Calculated properties

crystal; system; theory; remark; result
O vacancy with added Cl near the amorphous HfO2/amorphous SiO2 interface; 2.7 Å into the a-HfO2 from interface 1; TASK; "one site in one model; a metastable level in HSE06; the glass itself may hold the carrier; the same calculation in HSE06 missed its lab check"; "Fermi level above the amorphous HfO2 VBM at which charge states -1 and -2 have equal formation energy 4.37 eV; Fermi level above the amorphous HfO2 VBM at which charge states -2 and -3 have equal formation energy 4.66 eV"
an O vacancy near the interface of amorphous HfO2 on amorphous Al2O3; 0.9 Å into the amorphous HfO2 from interface 1; DFT-HSE06; "one site in one model; a metastable level; a nearby site is lower; a lower state of another sort isn't counted; this method missed its lab check"; Fermi level above the amorphous HfO2 VBM at which charge states +1 and 0 have equal formation energy 3.15 eV